DFT results

compound, symmetry, system, theory, result
FeCaOSe, No. 62, "(001) slab, Ca termination above Se, from the bulk band edges", hybrid DFT (HSE06), EA 1.6 eV
InScTe₃, No. 36, "point defect Te_In, at the chemical potential limit most favorable to the defect", r2SCAN+rVV10 with HSE06 band edges, ΔE_f(q = +1) with the Fermi energy at the VBM 0.74 eV; ΔE_f(q = 0) with the Fermi energy at the VBM 1.16 eV; ΔE_f(q = -1) with the Fermi energy at the VBM 1.75 eV
SnRhBa₂, No. 160, -, r2SCAN+rVV10, layer exfoliation energy 28.4 meV/Å^2; energy of exfoliation 132 meV per atom; single-layer electronic density of states at the Fermi energy 0.71 per eV per atom; monolayer work function 2.47 eV; net magnetic moment of the monolayer 0.47 μB per formula unit
GaBiTe, No. 8, "point defect N_Te, 2a site (0.25, 0, 0.68), most favorable growth conditions for the defect", r2SCAN+rVV10 with HSE06 band edges, ΔE_f(q = 0) with the Fermi energy at the VBM 2.56 eV; ΔE_f(q = -1) with the Fermi energy at the VBM 2.73 eV